| crystal | symmetry | case | theory | tensile surface stress τ averaged over in-plane directions [N/m] |
|---|---|---|---|---|
| ScAuAl4Ge2 | R-3m | (10-11) surface, ending in half a plane of Sc over Al | DFT (r2SCAN) | 0.9 |
| ThCr2Si2-type LaPd2As2 | - | (001) face, outermost layer a half layer of La, subsurface As | DFT (r2SCAN) | 1.0 |
| Y5Al4 | No. 12 | (001) face, outermost layer a half layer of Y, subsurface Al | DFT (r2SCAN) | 1.3 |
| ZrCuGa | P63/mmc | (0001) surface, ending in half a plane of Zr over CuGa | DFT (r2SCAN) | -0.5 |